Computed values

1. (2×2)-O_fcc/Ir(111) at θ_O = 0.25, F atom (in a molecule with no bond to the surface; bonded to Cl; F-Cl 1.69 Å) of intact adsorbed ClF3, adsorbate coverage of 0.98 per nm²: r2SCAN ΔSCF on r2SCAN+rVV10 geometries (remark: not checked against measurements; partly dissociated, with a bond stretched by over 18%; at best metastable, as a reacted form is lower; a charge-transfer final state, so the main line may lie higher) F 1s binding energy plus the adsorbate-free surface's work function, minus the 1s binding energy of F bonded to Cl in gaseous ClF3 at 1.61 Å from its heavy neighbor -6.00 eV, final-state (screening) part of the F 1s shift (relative to F bonded to Cl in gaseous ClF3, 1.61 Å from its heavy neighbour, after adding the adsorbate-free surface's work function) -4.57 eV
2. GaN, fluorine dopant on a nitrogen site, charge 0, atom: F with 3 Ga at 1.92 to 2.26 Å, part of the defect: r2SCAN ΔSCF (remark: such values missed their lab check, which had only other elements) ΔEB(F 1s) relative to F_N (q = +2) -1.80 eV, F 1s BE shift due to initial-state effects, relative to the F-on-N defect at q = +2 -2.03 eV, final-state contribution to the F 1s core-level shift relative to F on the N site in charge state +2 0.23 eV
3. bare Rh(111), F atom (in F3S; bonded to S; one of 3 alike) of reacted SF6 (split into F3S (on Rh) and 3 × F (on Rh)), coverage 1.01 per nm²: RPBE ΔSCF on r2SCAN+rVV10 geometries (remark: not checked against measurements; other products may be lower) F 1s core-level shift (CLS) from F bound to S in gas-phase SF6 after conversion to the vacuum scale by adding the adsorbate-free surface's work function -3.80 eV
4. bare C54-TiSi2(001), F atom (bonded to Ti of the surface; one of 3 alike) of reacted hexafluorobutadiene (split into C4F3 (on Si and Ti) and 3 × F (on Ti)), coverage 0.64 per nm²: r2SCAN ΔSCF on r2SCAN+rVV10 geometries (remark: not checked against measurements; the thin slab distorts; the surface is metastable, as it has a lower form; other products may be lower) F 1s binding energy plus the adsorbate-free surface's work function, minus the 1s binding energy of F bonded to C in gaseous C4F6 at 1.31 Å from its heavy neighbor -7.49 eV, initial-state part of the F 1s shift (relative to F bonded to C in gaseous C4F6, 1.31 Å from its heavy neighbour, after adding the adsorbate-free surface's work function) -3.84 eV, final-state (screening) part of the F 1s shift (relative to F bonded to C in gaseous C4F6, 1.31 Å from its heavy neighbour, after adding the adsorbate-free surface's work function) -3.65 eV
5. bare Cu(111), F atom (bonded to C; one of 3 alike) of intact adsorbed CF3, coverage 1.14 per nm²: RPBE ΔSCF on r2SCAN+rVV10 geometries (remark: not checked against measurements) F 1s core-level shift (CLS) from F bound to H in gas-phase HF after conversion to the vacuum scale by adding the adsorbate-free surface's work function -3.83 eV
6. hydroxylated monoclinic HfO2(-111) surface (2.3 terminal OH/nm², 2.3 bridging OH/nm²), F atom (bonded to C; one of 5 alike) of intact adsorbed hexafluoroacetylacetone (enol), adsorbate coverage of 0.76 per nm²: HSE06 ΔSCF on r2SCAN+rVV10 geometries (remark: not checked against measurements; at best metastable, as a reacted form is lower; a bond of the surface opens) F 1s XPS chemical shift from F in the 1.34 Å F–C bond of gas-phase hexafluoroacetylacetone (Hhfac) -0.96 eV
7. CoSi2(111) (bare, Si-Co-Si termination), F atom (in F3Si; bonded to Si; one of 3 alike) of reacted SiF4 (split into F3Si (on Co) and F (on Si)), adsorbate coverage of 0.91 per nm²: PBEsol ΔSCF on r2SCAN+rVV10 geometries (remark: not checked against measurements; other products may be lower) F 1s core-level shift (CLS) from F bound to Si in gas-phase SiF4 after conversion to the vacuum scale by adding the adsorbate-free surface's work function -4.21 eV
8. clean NiAl(110) surface, F atom (bonded to 2 Al of the surface) of reacted WF6 (split into F5W (on Al and Ni) and F (on Al)), adsorbate coverage of 1.08 per nm²: r2SCAN ΔSCF on r2SCAN+rVV10 geometries (remark: not checked against measurements; other products may be lower) F 1s core-level shift (CLS) from F bound to W in gas-phase WF6 after conversion to the vacuum scale by adding the adsorbate-free surface's work function -3.66 eV, initial-state term of ΔEB(F 1s) relative to F attached to W in WF6 gas, after adding the work function Φ of the adsorbate-free surface -1.05 eV, core-hole screening part of the F 1s CLS relative to F bonded to W in an isolated WF6 molecule, with the pre-adsorption surface work function added to the binding energy -2.61 eV